Calculated properties

Q: What does optB86b-vdW give for a 4-layer stack of GaS in AbbA BccB CbbC BaaB stacking (sites lettered from the bottom, anions in capitals) (remark: not checked against measurements)?
A: The vertical distance between the adjacent surface atomic planes of layers 1 and 2, counted from the bottom is 3.135 Å, the vertical distance between the adjacent surface atomic planes of layers 2 and 3, counted from the bottom is 3.145 Å and the vertical distance between the adjacent surface atomic planes of layers 3 and 4, counted from the bottom is 3.133 Å.

Task: estimate the r2SCAN+rVV10 result for a 5-layer stack of MoSe2 in AbA CaC BcB CaC AbA stacking (sites lettered from the bottom, anions in capitals).
Answer: vertical distance between the adjacent surface atomic planes of layers 1 and 2, counted from the bottom 3.250 Å, vertical distance between the adjacent surface atomic planes of layers 2 and 3, counted from the bottom 3.245 Å, vertical distance between the adjacent surface atomic planes of layers 3 and 4, counted from the bottom 3.245 Å and vertical distance between the adjacent surface atomic planes of layers 4 and 5, counted from the bottom 3.250 Å

Q: What does DFT-LDA give for a 4-layer stack of WSi2N4 in AbBcBbA BcCaCcB CaAbAaC BcCaCcB stacking (sites lettered from the bottom, anions in capitals) (remark: not checked against measurements)?
A: The vertical distance between the adjacent surface atomic planes of layers 1 and 2, counted from the bottom is 3.000 Å, the vertical distance between the adjacent surface atomic planes of layers 2 and 3, counted from the bottom is 2.998 Å and the vertical distance between the adjacent surface atomic planes of layers 3 and 4, counted from the bottom is 3.000 Å.